DFT results

1. Al2In2Sc3N7 (R-3m), -1% biaxial strain in the (0001) plane: PBE0 calculated Eg 2.37 eV
2. Au2SbAsS4 (P1): OFR2 CBM effective mass 0.40 m_e
3. AlIr2TiY (I-4m2): HSEsol electronic density of states near the Fermi level (within about 0.2 eV) 0.534 states/eV per atom
4. Be2Cu (Fd-3m): SCAN electronic density of states near the Fermi level (within about 0.2 eV) 0.142 states/eV per atom
5. AuNbTi2 (P4/mmm): PBEsol electronic density of states near the Fermi level (within about 0.2 eV) 1.083 states/eV per atom, avg. Fermi velocity vF 3.198 10⁵ m/s, modulus of rigidity (Hill average) 49.43 GPa, isotropic Young's modulus in the Voigt–Reuss–Hill (VRH) scheme 134.0 GPa, C11 194.0 GPa, C12 151.7 GPa
6. InSr3O (Pm-3m): SevenNet-0 (machine-learned potential) mean atomic volume 28.3 A^3/atom
7. Sn2HfS3Se3 (P3m1): RS-DDH calculated minimum direct band gap 2.026 eV
8. W3Zr2TaC3 (P3m1): PET-OMat-S (machine-learned potential) (remark: without LO-TO splitting) highest-frequency Γ mode without LO–TO splitting 629 1/cm
9. Sc2Ti4C3 (C2/m), on the lattice of Zr4Sc2C3: PBEsol calculated Eg 0.00 eV
10. NiCu2Mo (P4/mmm): r2SCAN (remark: doubtful: a missing or small moment may come from starting with too little spin, or none) formation energy per atom 0.42 eV atom⁻¹
11. PdV2N (R-3m): TM mean atomic volume 11.6 A^3/atom
12. NaO2Cl (C2/c): HSE06 calculated minimum direct band gap 4.288 eV
13. zircon-type ScVO4 (I41/amd), at 6 GPa: HSE06 ΔV/V0 -3.335 %
14. Sn2S3Se (Ima2), -3% biaxial strain in the (001) plane: r2SCAN a-axis lattice constant 7.306 Å, lattice constant b 10.23 Å, cell parameter along the c axis 7.547 Å, D_calc 4.859 g/cm3, avg. NN distance rNN 2.570 Å, minimum distance from S to its nearest neighbors 2.551 Å
15. MgCdGe2P3As (P1), +1.5% uniaxial strain along [010]: PBEsol mean atomic volume 22.7 A^3/atom
16. V3Ta2HfC6 (P4/mmm): PBEsol mean atomic volume 10.2 A^3/atom
17. ZnMgO2 (R-3m), -0.8% uniaxial strain along [0001]: r2SCAN mean atomic volume 9.5 A^3/atom
18. CoPd7 (Fm-3m): EAM (force field) mean atomic volume 14.3 A^3/atom
19. Ni2PdS4 (Cmmm), at 6 GPa: optB88-vdW electronic density of states near the Fermi level (within about 0.2 eV) 0.558 states/eV per atom
20. Ni2SrSi2N (I4/mmm), +3% uniaxial strain along [100], other dimensions held: MACE-MPA-0 (machine-learned potential) (remark: without LO-TO splitting) highest-frequency Γ mode without LO–TO splitting 687 1/cm
21. TaTi3N (Pm-3m): HSE06 (remark: without LO-TO splitting) highest-frequency Γ mode without LO–TO splitting 582 1/cm
22. Zn2BeTe3 (Imm2): GAM formation energy per atom -0.15 eV atom⁻¹
23. SnGeO3 (R-3): LDA (remark: doubtful: it includes the strain energy of another functional's geometry) formation energy per atom -1.86 eV atom⁻¹
24. RbFeS2 (C2/c): GAM mean atomic volume 28.1 A^3/atom